{"formula": "CrB-type NiB", "xc": "TM", "density of states within about 0.2 eV of the Fermi level [states/eV per atom]": 0.280, "mean Fermi velocity [10⁵ m/s]": 4.901}
{"formula": "HgZnMgO₃", "sg": "P2/m", "case": "+2% uniaxial strain along [001], other dimensions held", "xc": "B1WC", "computed band gap [eV]": 2.06}
{"formula": "Y₂Se₃", "sg": "R3̄c", "xc": "SOGGA", "elastic constant C13 [GPa]": 51.35, "elastic constant C33 [GPa]": 84.88, "elastic constant C44 [GPa]": 24.62, "Poisson's ratio (Hill average)": 0.367, "longitudinal speed of sound in a polycrystal [km/s]": 4.261, "transverse speed of sound in a polycrystal [km/s]": 1.950}
{"formula": "SiSn", "sg": "P-6m2", "case": "-0.8% biaxial strain in the (0001) plane", "xc": "LDA", "volume [Å³/atom]": 25.8}
{"formula": "Tl₂Al₃P₃S₃", "sg": "Pm", "xc": "PBEsol", "computed band gap [eV]": 1.02}
{"formula": "PtFe2", "sg": "Fm-3m", "xc": "r2SCAN", "formation energy [eV/atom]": 0.19}
{"formula": "Ti3Ru", "sg": "Immm", "case": "-2% biaxial strain in the (001) plane", "xc": "PBEsol", "remark": "without LO-TO splitting", "highest zone-center phonon frequency [cm-1]": 309}
{"formula": "ordered AlSb₀.₇₅As₀.₂₅", "sg": "Pm3̄m", "xc": "PET-OMat-S (machine-learned potential)", "bulk modulus [GPa]": 69}
{"formula": "K2AcSbSe4", "sg": "P2/m", "case": "on the lattice of K2AcSbTe4", "xc": "PBEsol", "remark": "doubtful", "mean electronic relative permittivity": 6.980, "long-wavelength refractive index (mean over directions)": 2.642}
{"formula": "ordered Sn₀.₅Ge₀.₂₅Si₀.₂₅", "sg": "Pmm2", "xc": "r2SCAN", "lattice constant a [Å]": 4.241, "lattice constant b [Å]": 4.297, "lattice constant c [Å]": 6.114, "density [g/cm³]": 5.040, "mean distance to the nearest neighbour [Å]": 2.558, "shortest distance from Sn to its first shell of neighbours [Å]": 2.607}
{"formula": "NiBa", "sg": "P6₃/mmc", "xc": "PBEsol", "density of states within about 0.2 eV of the Fermi level [states/eV per atom]": 0.775, "shear modulus (Hill average) [GPa]": 14.63, "Young's modulus (Hill average) [GPa]": 39.28, "elastic constant C11 [GPa]": 57.09, "elastic constant C12 [GPa]": 33.88, "elastic constant C13 [GPa]": 24.25}
{"formula": "L12 Au₃Ni", "sg": "Pm3̄m", "xc": "EAM (force field)", "volume [Å³/atom]": 15.6}
{"formula": "MgCu₂GeS₂Te₂", "sg": "Fmm2", "xc": "PBEsol", "lowest optical phonon at the zone centre (negative if imaginary) [cm⁻¹]": 47.90}
{"formula": "AuNiTi₂", "sg": "P4mm", "case": "-1.2% biaxial strain in the (100) plane", "xc": "HSEsol", "computed band gap [eV]": 0.00}
{"formula": "AlCuIrMg", "sg": "F4̄3m", "xc": "r2SCAN", "density [g/cm³]": 9.170, "mean distance to the nearest neighbour [Å]": 2.623, "lattice constant a [Å]": 6.059, "mean distance from the Cu site to its 8 nearest neighbours [Å]": 2.623}
{"formula": "GeSiO4", "sg": "I41md", "case": "+2% uniaxial strain along [110], other dimensions held", "xc": "PET-OMat-S+D3(BJ) (machine-learned potential)", "energy relative to the unstrained cell [meV/atom]": 3.300, "uniaxial stress, positive in tension [GPa]": 6.103}